Computed values

Au1 Ca5 Pd2 [I4/mcm], (001) surface, terminated by half a layer of Au over 2 Ca by DFT (r2SCAN) => work function Φ 3.08 eV
In2 Ir2 Pd1 Sn1 Y3 [Amm2], (010) surface, terminated by half a layer of In over Ir by DFT (r2SCAN) => work function Φ 3.83 eV
Cu1 Ga1 U1 [P63/mmc], (11-20) surface, terminated by Cu1 Ga1 U1 over Cu1 Ga1 U1 by DFT (r2SCAN) => work function Φ 3.87 eV
C5 Nb1 Zr5 [C2/m], (20-1) surface, terminated by Zr over NbC3 by DFT (r2SCAN) => work function Φ 3.39 eV
eta-carbide Mo4Co2C, (110) surface, terminated by Co over Mo3Co2C by DFT (r2SCAN) => work function Φ 4.44 eV
Al2 Mg1 [I41/amd], (103) surface, terminated by Al2 Mg1 over Al2 Mg1, pattern: 2 of 2 that end so by DFT (r2SCAN) => work function Φ 3.88 eV
Ag1 Cu1 P1 Se4 [I-4], (001) surface, terminated by half a layer of P over 2 Se by r2SCAN+rVV10 => work function Φ 5.38 eV
Np1 Pd2 Si2 [I4/mmm], (101) surface, terminated by half a layer of Np over Pd by DFT (r2SCAN) => work function Φ 3.24 eV
Al1 Ca1 Pt1 [Pnma], (001) surface, terminated by Ca over Pt by DFT (r2SCAN) => work function Φ 2.79 eV
As1 Cu12 S16 Sb3 [Amm2], (011) surface, terminated by Cu6Sb2 over S by DFT (r2SCAN) => work function Φ 4.08 eV
FeSi-type RuSi [P213], (111) surface, terminated by Si over 3 Ru by DFT (r2SCAN) => work function Φ 5.00 eV
B2 Ru1 Tb1 [Pnma], (001) surface, terminated by Ru over Tb by DFT (r2SCAN) => work function Φ 3.02 eV
C1 Zr3 [R-3m], (10-11) surface, terminated by Zr over Zr and C by DFT (r2SCAN) => work function Φ 3.58 eV
Zr2InN MAX phase, (0001) surface, terminated by Zr over N by DFT (r2SCAN) => work function Φ 4.49 eV
In1 Pt1 Sr1 [Pnma], (100) surface, terminated by Sr over In by DFT (r2SCAN) => work function Φ 2.45 eV
Mg1 Si2 Yb2 [P4/mbm], (201) surface, terminated by Si over Yb by DFT (r2SCAN) => work function Φ 3.61 eV